{"compound": "InGaZnO4:Pb (R3m) at a doping concentration of 7.7×10²⁰ cm⁻³ (6.25% of Ga replaced)", "system": "Ga and Zn ordered into separate layers, periodic impurities in the neutral charge state, lattice vectors from r2SCAN before doping, SOC off", "method": "r2SCAN", "remark": "not checked against measurements; its carriers are neither clearly free nor bound", "calculated mean energy of the majority-spin impurity band in the gap (above the valence band edge) [eV]": 1.37, "calculated bottom of the majority-spin impurity band in the gap (above the valence band edge) [eV]": 1.08, "calculated top of the majority-spin impurity band in the gap (above the valence band edge) [eV]": 1.44, "filling of the majority-spin impurity band in the gap [%]": 96, "share on Pb of the majority-spin impurity band in the gap [%]": 31, "share on Pb's neighbors of the majority-spin impurity band in the gap [%]": 46}
{"compound": "HfS2 (P-3m1) with 2.08% of the Hf sites occupied by V (3.1×10²⁰ cm⁻³)", "system": "ordered uncharged dopants in a bulk layered crystal, r2SCAN+rVV10-optimized lattice of the undoped material, spin-orbit effects ignored", "method": "r²SCAN on r²SCAN+rVV10 geometries", "remark": "not checked against measurements", "calculated mean energy of the majority-spin impurity band in the gap (above the valence band edge) [eV]": 0.57, "calculated bottom of the majority-spin impurity band in the gap (above the valence band edge) [eV]": 0.54, "calculated top of the majority-spin impurity band in the gap (above the valence band edge) [eV]": 0.60, "filling of the majority-spin impurity band in the gap [%]": 0.0, "share on V of the majority-spin impurity band in the gap [%]": 78, "share on V's neighbors of the majority-spin impurity band in the gap [%]": 12}
{"compound": "4H-SiC (P63mc) with Cd on 1.56% of the C sites (7.6×10²⁰ cm⁻³)", "system": "periodic array of neutral dopants, site beside 4 Si (hexagonal), at the undoped r2SCAN lattice, site symmetry 3m, no spin-orbit coupling", "method": "TASK on r²SCAN geometries", "remark": "not checked against measurements", "calculated mean energy of the majority-spin impurity band in the gap (above the valence band edge) [eV]": 1.75, "calculated bottom of the majority-spin impurity band in the gap (above the valence band edge) [eV]": 1.52, "calculated top of the majority-spin impurity band in the gap (above the valence band edge) [eV]": 2.04, "filling of the majority-spin impurity band in the gap [%]": 100, "share on Cd of the majority-spin impurity band in the gap [%]": 30, "share on Cd's neighbors of the majority-spin impurity band in the gap [%]": 27}
{"compound": "F-43m 3C-SiC with Cd impurities filling 6.25% of the Si sites (N_Cd = 3.0×10²¹ cm⁻³)", "system": "periodic charge-neutral doping, pristine r2SCAN lattice constants, SOC not included", "method": "HSE06 on r²SCAN geometries", "remark": "not checked against measurements; its carriers are neither clearly free nor bound; the valence band edge is ill-defined", "calculated mean energy of the majority-spin impurity band in the gap (above the valence band edge) [eV]": 0.07, "calculated bottom of the majority-spin impurity band in the gap (above the valence band edge) [eV]": -0.15, "calculated top of the majority-spin impurity band in the gap (above the valence band edge) [eV]": 0.25, "filling of the majority-spin impurity band in the gap [%]": 100, "share on Cd of the majority-spin impurity band in the gap [%]": 14, "share on Cd's neighbors of the majority-spin impurity band in the gap [%]": 36}
{"compound": "2H-MoS2 (space group P63/mmc) with Sn replacing 4.17% of the Mo atoms (7.7×10²⁰ cm⁻³)", "system": "bulk, neutral dopants in a periodic supercell, pristine r2SCAN+rVV10 lattice constants, C2v site symmetry, SOC neglected", "method": "HSE06 on r²SCAN+rVV10 geometries", "remark": "not checked against measurements; another form is close in energy, and other methods may prefer it; the valence band edge is ill-defined", "calculated mean energy of the majority-spin impurity band in the gap (above the valence band edge) [eV]": 1.31, "calculated bottom of the majority-spin impurity band in the gap (above the valence band edge) [eV]": 1.03, "calculated top of the majority-spin impurity band in the gap (above the valence band edge) [eV]": 1.42, "filling of the majority-spin impurity band in the gap [%]": 0.0, "share on Sn of the majority-spin impurity band in the gap [%]": 0.0, "share on Sn's neighbors of the majority-spin impurity band in the gap [%]": 3}
{"compound": "InAlP2 (P-4m2) with Ge on 6.25% of the In sites (6.8×10²⁰ cm⁻³)", "system": "ordered alloy, periodic array of neutral dopants, at the undoped r2SCAN lattice, no spin-orbit coupling", "method": "r2SCAN", "remark": "not checked against measurements", "calculated mean energy of the majority-spin impurity band in the gap (above the valence band edge) [eV]": 1.60, "calculated bottom of the majority-spin impurity band in the gap (above the valence band edge) [eV]": 1.43, "calculated top of the majority-spin impurity band in the gap (above the valence band edge) [eV]": 1.67, "filling of the majority-spin impurity band in the gap [%]": 97, "share on Ge of the majority-spin impurity band in the gap [%]": 27, "share on Ge's neighbors of the majority-spin impurity band in the gap [%]": 41}
{"compound": "hexagonal SiC (4H, P6₃mc) with 1.3×10²¹ Cd atoms/cm³ occupying 2.78% of the Si positions", "system": "uncharged dopants in a regular array, each on a hexagonal site next to 4 carbon atoms, r2SCAN lattice as before doping, 3m symmetry at the dopant, SOC ignored", "method": "r2SCAN", "remark": "not checked against measurements; another form is close in energy, and other methods may prefer it; the valence band edge is ill-defined", "calculated mean energy of the majority-spin impurity band in the gap (above the valence band edge) [eV]": 0.17, "calculated bottom of the majority-spin impurity band in the gap (above the valence band edge) [eV]": -0.06, "calculated top of the majority-spin impurity band in the gap (above the valence band edge) [eV]": 0.33, "filling of the majority-spin impurity band in the gap [%]": 99, "share on Cd of the majority-spin impurity band in the gap [%]": 15, "share on Cd's neighbors of the majority-spin impurity band in the gap [%]": 36}
{"compound": "Sn-substituted γ-InSe (R3m, 6.25% Sn on the In site, 1.1×10²¹ cm⁻³)", "system": "bulk layered host, neutral dopants in periodic supercell geometry at the site neighboring 3 Se and 1 In (top half of the layer in z), lattice held at undoped r2SCAN+rVV10 values, site sym. 3m, w/o SOC", "method": "TASK on r²SCAN+rVV10 geometries", "remark": "not checked against measurements; another form is close in energy, and other methods may prefer it; its carriers are neither clearly free nor bound", "calculated mean energy of the majority-spin impurity band in the gap (above the valence band edge) [eV]": 1.31, "calculated bottom of the majority-spin impurity band in the gap (above the valence band edge) [eV]": 0.67, "calculated top of the majority-spin impurity band in the gap (above the valence band edge) [eV]": 1.59, "filling of the majority-spin impurity band in the gap [%]": 77, "share on Sn of the majority-spin impurity band in the gap [%]": 23, "share on Sn's neighbors of the majority-spin impurity band in the gap [%]": 52}
{"compound": "2H-MoS2 (P63/mmc) with Cl on 2.08% of the S sites (7.7×10²⁰ cm⁻³)", "system": "bulk layered crystal, periodic array of neutral dopants, at the undoped r2SCAN+rVV10 lattice, site symmetry m, no spin-orbit coupling", "method": "r²SCAN on r²SCAN+rVV10 geometries", "remark": "not checked against measurements; another form is close in energy, and other methods may prefer it", "calculated mean energy of the majority-spin impurity band in the gap (above the valence band edge) [eV]": 0.65, "calculated bottom of the majority-spin impurity band in the gap (above the valence band edge) [eV]": 0.52, "calculated top of the majority-spin impurity band in the gap (above the valence band edge) [eV]": 0.70, "filling of the majority-spin impurity band in the gap [%]": 100, "share on Cl of the majority-spin impurity band in the gap [%]": 10, "share on Cl's neighbors of the majority-spin impurity band in the gap [%]": 62}
{"compound": "AlSb:Sn (F-43m, [Sn] = 1.1×10²¹ cm⁻³, 6.25% of the Al sublattice)", "system": "neutral dopants in a periodic supercell, lattice constants fixed at the undoped r2SCAN+rVV10 values, without SOC", "method": "LAK on r²SCAN geometries", "remark": "not checked against measurements; its carriers are neither clearly free nor bound", "calculated mean energy of the majority-spin impurity band in the gap (above the valence band edge) [eV]": 1.45, "calculated bottom of the majority-spin impurity band in the gap (above the valence band edge) [eV]": 1.05, "calculated top of the majority-spin impurity band in the gap (above the valence band edge) [eV]": 1.58, "filling of the majority-spin impurity band in the gap [%]": 88, "share on Sn of the majority-spin impurity band in the gap [%]": 21, "share on Sn's neighbors of the majority-spin impurity band in the gap [%]": 49}
{"compound": "P-site-doped AlP (F-43m) with 3.8×10²⁰ Ge atoms per cm³ (1.56% of that sublattice)", "system": "ordered neutral dopants, r2SCAN lattice parameters of the pristine host, site symmetry 3m, spin-orbit coupling neglected", "method": "TASK on r²SCAN geometries", "remark": "not checked against measurements; another form is close in energy, and other methods may prefer it; the valence band edge is ill-defined", "calculated mean energy of the majority-spin impurity band in the gap (above the valence band edge) [eV]": 0.11, "calculated bottom of the majority-spin impurity band in the gap (above the valence band edge) [eV]": -0.02, "calculated top of the majority-spin impurity band in the gap (above the valence band edge) [eV]": 0.23, "filling of the majority-spin impurity band in the gap [%]": 100, "share on Ge of the majority-spin impurity band in the gap [%]": 25, "share on Ge's neighbors of the majority-spin impurity band in the gap [%]": 11}
{"compound": "manganese-doped R3m InGaZnO4 with a dopant concentration of 1.4×10²¹ cm⁻³ (11.1% of the indium sites)", "system": "Ga and Zn ordered into separate layers, periodic impurities in the neutral charge state, lattice vectors from r2SCAN before doping, SOC off", "method": "r2SCAN", "remark": "not checked against measurements", "calculated mean energy of the majority-spin impurity band in the gap (above the valence band edge) [eV]": 1.08, "calculated bottom of the majority-spin impurity band in the gap (above the valence band edge) [eV]": 1.03, "calculated top of the majority-spin impurity band in the gap (above the valence band edge) [eV]": 1.13, "filling of the majority-spin impurity band in the gap [%]": 100, "share on Mn of the majority-spin impurity band in the gap [%]": 55, "share on Mn's neighbors of the majority-spin impurity band in the gap [%]": 35}
{"compound": "2H-MoSe2 (space group P63/mmc) with I replacing 1% of the Se atoms (3.2×10²⁰ cm⁻³)", "system": "ordered uncharged dopants in a bulk layered crystal, r2SCAN+rVV10-optimized lattice of the undoped material, spin-orbit effects ignored", "method": "TASK on r²SCAN+rVV10 geometries", "remark": "not checked against measurements; its carriers are neither clearly free nor bound", "calculated mean energy of the majority-spin impurity band in the gap (above the valence band edge) [eV]": 1.15, "calculated bottom of the majority-spin impurity band in the gap (above the valence band edge) [eV]": 1.08, "calculated top of the majority-spin impurity band in the gap (above the valence band edge) [eV]": 1.22, "filling of the majority-spin impurity band in the gap [%]": 47, "share on I of the majority-spin impurity band in the gap [%]": 7, "share on I's neighbors of the majority-spin impurity band in the gap [%]": 50}
{"compound": "P-site-doped InP (F-43m) with 3.1×10²⁰ Sn atoms per cm³ (1.56% of that sublattice)", "system": "neutral dopants in a periodic supercell, lattice constants fixed at the undoped r2SCAN+rVV10 values, without SOC", "method": "r2SCAN", "remark": "not checked against measurements; its carriers are neither clearly free nor bound; the valence band edge is ill-defined", "calculated mean energy of the majority-spin impurity band in the gap (above the valence band edge) [eV]": 0.11, "calculated bottom of the majority-spin impurity band in the gap (above the valence band edge) [eV]": -0.02, "calculated top of the majority-spin impurity band in the gap (above the valence band edge) [eV]": 0.23, "filling of the majority-spin impurity band in the gap [%]": 90, "share on Sn of the majority-spin impurity band in the gap [%]": 20, "share on Sn's neighbors of the majority-spin impurity band in the gap [%]": 16}
{"compound": "Mo_Zn-doped Zn2SnO4 (P4122) at 12.5% site fraction, 3.1×10²¹ Mo/cm³", "system": "periodically repeated neutral dopants, site with 6 O neighbors, r2SCAN lattice constants of the pristine host, no SOC", "method": "r2SCAN", "remark": "not checked against measurements; the valence band edge is ill-defined", "calculated mean energy of the majority-spin impurity band in the gap (above the valence band edge) [eV]": 1.72, "calculated bottom of the majority-spin impurity band in the gap (above the valence band edge) [eV]": 1.40, "calculated top of the majority-spin impurity band in the gap (above the valence band edge) [eV]": 1.91, "filling of the majority-spin impurity band in the gap [%]": 100, "share on Mo of the majority-spin impurity band in the gap [%]": 79, "share on Mo's neighbors of the majority-spin impurity band in the gap [%]": 13}